Computed values

With PBE+D3(BJ), we obtain for Cu2In2SSe3 (space group C2) (remark: doubtful: it includes the strain energy of another functional's geometry) a formation energy of -0.41 eV per atom.
With HSE06+D3(BJ), we obtain for Sr2TiSnO6 (space group Fm-3m) (in the unit cell of Sr2ZrSnO6) a computed band gap of 4.24 eV.
Calculations on GeSb2SeTe3 (space group R3m) ((0001) in-plane biaxial strain of -1.5%) with HSEsol (remark: doubtful: the gap is so narrow that the bands may be crossed or inverted) yield a computed band gap of 0.13 eV.
With MACE-MPA-0 (machine-learned potential), we obtain for NbW (space group Cmmm) a bulk modulus of 280 GPa.
With PET-MAD-S 1.6 (machine-learned potential), we obtain for Hg5Zn3S4Se4 (space group Cm) a formation energy of -0.46 eV per atom.
With GGA-PBE, we obtain for Co3Fe (space group Pm-3m) a density of states within about 0.2 eV of the Fermi level of 1.037 states/eV per atom, a spin polarisation near the Fermi level of -65.70 %, a shear modulus (Hill average) of 84.91 GPa, a Young's modulus (Hill average) of 223.3 GPa, an elastic constant C11 of 262.4 GPa and an elastic constant C12 of 170.4 GPa.
With GGA-PBEsol, we obtain for Bi2FeAlO6 (space group P4/mmm) (pressure: 6 GPa) a density of states within about 0.2 eV of the Fermi level of 0.290 states/eV per atom and a spin polarisation near the Fermi level of -59.45 %.
Calculations on KCoZn3F9 (space group Cc) with PBE+U yield a largest spin moment on one atom of 2.800 μB.